PBEsol on HSE06 geometries gives a Sb-on-Zn substitution in zinc monoxide (charge +2, spin 1/2, about C3v symmetry, nucleus: Zn with 4 O at 1.93 to 2.08 Å, 3.35 Å from the atom with the most spin, mean of 6 alike) (remark: this charge is never the stable one; the isotropic part lacks core polarization) a ⁶⁷Zn Fermi contact parameter a of 2.11 MHz and a b(⁶⁷Zn) (hyperfine convention A∥ = a + 2b) of 0.42 MHz.
r2SCAN on HSE06 geometries predicts that a Ga self-interstitial in indium gallium zinc oxide in P2/m, #10 (Ga and Zn ordered in rows, charge +2, spin 1/2, about Cs symmetry, nucleus: Zn with 5 O at 1.93 to 2.14 Å, 4.81 Å from the atom with the most spin, mean of 2 alike) (remark: this charge is never the stable one; the isotropic part lacks core polarization) has a ⁶⁷Zn Fermi contact parameter a of 10.0 MHz and a b(⁶⁷Zn) (hyperfine convention A∥ = a + 2b) of 0.28 MHz.